BaSiO3 (space group P212121)
functional: r2SCAN
maximum first-shell bond length around barium: 3.037 Å

Ba2UP2O10 (space group C2/m), +1.5% biaxial strain in the (100) plane
functional: HSE06
maximum first-shell bond length around barium: 3.348 Å
out-of-plane strain normal to (100): -1.059 %

Ba5SrTi4O14 (space group Amm2), at 3 GPa
functional: r2SCAN
maximum first-shell bond length around barium: 2.844 Å
volumetric strain: -2.128 %

BaCaPb (space group Pnma)
functional: r2SCAN
maximum first-shell bond length around barium: 4.690 Å

BaCu2O3 (space group Cmmm), -1% biaxial strain in the (001) plane
functional: r2SCAN
maximum first-shell bond length around barium: 2.791 Å
out-of-plane strain normal to (001): 0.919 %

Ba2ZnBi2 (space group Ibam), +2.4% uniaxial strain along [010]
functional: HSE06
maximum first-shell bond length around barium: 3.743 Å
average lateral strain: -0.408 %

Ba4TiRuO8 (space group Cmmm), -0.5% uniaxial strain along [010]
functional: HSE06
maximum first-shell bond length around barium: 2.852 Å

BaNb2O6 (space group Pmma), +0.8% biaxial strain in the (010) plane
functional: r2SCAN
maximum first-shell bond length around barium: 2.902 Å
out-of-plane strain normal to (010): -0.183 %

BaSrNi2Sn2 (space group Cm), -0.75% biaxial strain in the (001) plane
functional: r2SCAN
maximum first-shell bond length around barium: 2.973 Å
out-of-plane strain normal to (001): 0.593 %

BaCu2SiSe4 (space group I222)
functional: HSE06
maximum first-shell bond length around barium: 3.403 Å

BaSr2Hg4 (space group Immm), -4.5% biaxial strain in the (001) plane
functional: r2SCAN
maximum first-shell bond length around barium: 3.916 Å
out-of-plane strain normal to (001): 4.965 %

Ba4Sn3Ge9 (space group Cm), -0.8% uniaxial strain along [001]
functional: r2SCAN
maximum first-shell bond length around barium: 4.291 Å
average lateral strain: 0.228 %

BaMgF4 (space group Cmcm), +1% uniaxial strain along [010]
functional: HSE06
maximum first-shell bond length around barium: 3.013 Å
average lateral strain: -0.130 %

BaAu (space group Pnma), -0.75% uniaxial strain along [010]
functional: r2SCAN
maximum first-shell bond length around barium: 3.460 Å
average lateral strain: 0.335 %

BaAg2SiO3Se (space group Cmm2), -1% biaxial strain in the (100) plane
functional: HSE06
maximum first-shell bond length around barium: 2.836 Å
out-of-plane strain normal to (100): 0.910 %

Ba3Ti2O7 (space group Imm2), -3% biaxial strain in the (010) plane
functional: r2SCAN
maximum first-shell bond length around barium: 2.841 Å
out-of-plane strain normal to (010): 2.331 %